Rb3La2UTe6 (C2/m)
functional: r2SCAN+rVV10 shifted to the HSE06 gap
n(0): 2.38
optical permittivity ε_opt: 5.66
index of refraction at 589 nm: 2.37
double refraction at long wavelengths: 0.179
birefringence Δn at 589 nm: 0.037
threshold energy for direct absorption of 1 per micrometer: 1.46 eV

AgCuF3 (P-1)
functional: r²SCAN
bulk-to-shear modulus ratio: 3.82
longitudinal sound velocity: 4.05 km s⁻¹
transverse speed of sound: 1.79 km s⁻¹
mean acoustic wave velocity: 2.02 km s⁻¹
Debye temperature: 259 K
minimum lattice thermal conductivity κ_min: 0.79 W m-1 K-1

RbSrFe2Br8 (P1)
functional: r2SCAN+U+rVV10 shifted to the HSE06 gap
n(589 nm) at 22° from the b axis: 1.95
589 nm index of refraction with vibration direction approximately normal to (100): 1.96
n (λ = 589 nm, E at 17° to c): 2.03

La4Ni3Rh (Pmm2)
functional: r²SCAN
density of states at the Fermi level: 0.70 per eV per atom

PdPtSn2 (P21/m)
functional: r²SCAN
plasma frequency: 6.16 eV
root-mean-square Fermi velocity: 9.00 ×10⁵ m/s
ρ_0 × λ: 12.3 ×10⁻¹⁶ Ω m²
plasma frequency along the direction where it is lowest: 5.52 eV
largest principal plasma frequency: 6.67 eV
ρ_0λ along the best axis: 10.8 ×10⁻¹⁶ Ω m²

Sc2Co5SiB2 (P4/mbm)
functional: r²SCAN
number of electrons in occupied 3d states per Sc atom: 2.0
band center ε_3d − E_F of occupied Sc states: -2.73 eV
number of electrons in occupied 3d states per Co atom: 7.9
band center ε_3d − E_F of occupied Co states: -2.21 eV
number of electrons in occupied 3p states per Si atom: 3.0
band center ε_3p − E_F of occupied Si states: -4.35 eV

LaRhSi2 (R-3m)
functional: r²SCAN
(ρλ)_max (worst transport axis): 30.4 ×10⁻¹⁶ Ω m²

C10H8N2O8 (P21/c)
functional: r2SCAN+rVV10
nearest-neighbour H–O distance: 0.98 Å
nearest-neighbour C–H distance: 1.09 Å
nearest-neighbour C–O distance: 1.21 Å
nearest-neighbour O–N distance: 1.36 Å
closest C–C contact distance: 1.39 Å

ZrPt2Au (I4/mmm)
functional: r²SCAN
N(E_F) including spin-orbit coupling: 0.31 per eV per atom

Hf6NiSb2 (P-62m), 121Sb Mössbauer parameters
functional: r²SCAN
antimony isomer shift referenced to InSb: 2.38 mm/s
Sb quadrupole interaction eQV_zz: 0.53 mm/s
antimony electric field gradient (V_zz): -1.20 ×10²¹ V/m²
Sb-site field-gradient asymmetry parameter: 0.00

BaSrCuAl (R3m)
functional: r2SCAN+rVV10
R at λ = 450 nm: 58 %
R at λ = 550 nm: 65 %
R at λ = 633 nm: 67 %
R at λ = 650 nm: 67 %

CaInF5 (Immm)
functional: r²SCAN
elastic tensor component C11: 194 GPa
elastic tensor component C12: 44.2 GPa
elastic tensor component C13: 16.3 GPa
elastic tensor component C22: 107 GPa
elastic tensor component C23: 10.8 GPa
elastic tensor component C33: 249 GPa

MnIn2SbSe6 (C2/c)
functional: r2SCAN+rVV10
calculated E_CBM − E_VBM in the gapped spin channel: 1.24 eV

ZnBeF4 (I-4)
functional: r²SCAN
m_n* parallel to the (001) plane: 0.74 m_e
electron effective mass along the c axis: 0.71 m_e

Ag6CrSiO8 (I41/amd)
functional: r²SCAN
imaginary part of the interband dielectric function at 0.5 eV: 0.01
imaginary part of the interband dielectric function at 0.75 eV: 0.04
imaginary part of the interband dielectric function at 1 eV: 0.21
imaginary part of the interband dielectric function at 1.25 eV: 0.48
imaginary part of the interband dielectric function at 1.5 eV: 0.94
imaginary part of the interband dielectric function at 2 eV: 2.6

La6AgGa5 (Immm)
functional: r²SCAN
mean atomic volume: 27.1 Å³/atom

V2Ru3Ir3 (P-6m2)
functional: r²SCAN
σ_abs/V for a small spherical nanoparticle in water at λ = 400–700 nm: 5.3 μm²/μm³
σ_abs/V for a small spherical nanoparticle in water at λ = 700–1350 nm: 2.7 μm²/μm³

Sc4AsTe2S (P2/m)
functional: r²SCAN
imaginary part of the interband dielectric function at 3 eV: 6.7
imaginary part of the interband dielectric function at 5 eV: 8.1

Y3Ru2Ga9 (Immm)
functional: r²SCAN
enthalpy of formation: -0.64 eV/atom

TlCrBrCl2 (P4/mmm)
functional: r2SCAN+U+rVV10
bare intraband plasma frequency ħω_p: 2.36 eV
lowest plasmon frequency: 1.47 eV
extent of the optically clear region above the plasmon energy: 2.62 eV
solar absorptivity of the opaque material: 77 %
VLT (10 nm film): 97 %
hyperbolic spectral bandwidth Δ(ħω): 0.07 eV

Na4BaSi2Se6 (C2)
functional: r2SCAN+rVV10
number of electrons in occupied 5p states per Ba atom: 6.0
occupied Ba 5p band centre relative to the VBM: -12.11 eV
number of electrons in occupied 3p states per Si atom: 2.4
number of electrons in occupied 4p states per Se atom: 5.0
occupied Se 4p band centre relative to the VBM: -1.61 eV

KSbBr4 (C2/c)
functional: r2SCAN+rVV10 shifted to the HSE06 gap
n(0): 2.04
optical permittivity ε_opt: 4.16
index of refraction at 589 nm: 2.16
double refraction at long wavelengths: 0.042
birefringence Δn at 589 nm: 0.055
Abbe number: 11

powellite (CaMoO4)
functional: r2SCAN shifted to the HSE06 gap
n_⊥c (λ = 589 nm): 2.13
real part of the refractive index for E ∥ c at 589 nm: 2.06
observed: refractive index 1.97 (powellite, at 589 nm, in the basal plane), refractive index 1.9503 (at 1083 nm, along c, 292.65 K)

Ca2AuSn3 (Fmmm)
functional: r²SCAN
⟨V_Bader⟩(Ca): 16.0 Å3
⟨V_Bader⟩(Au): 33.0 Å3
⟨V_Bader⟩(Sn): 34.3 Å3